Al3GaSc2N6 (C2/m) / PET-OMAD-S (machine-learned potential) / atomic volume: 9.5 Å^3/atom
In4As3P (Cm) / DFT (PBE) / atomic volume: 28.6 Å^3/atom
Ag3Ni (Pm-3m) / DFT (PBEsol) / atomic volume: 15.0 Å^3/atom
ordered CdS0.4Se0.4Te0.2 (I-4m2) / Stillinger-Weber (force field) / atomic volume: 27.6 Å^3/atom